DFT results

1. Zr2Hf5C3N4 [Cm]: r²SCAN lattice constant a 5.629 Å, lattice constant b 3.250 Å, lattice constant c 18.67 Å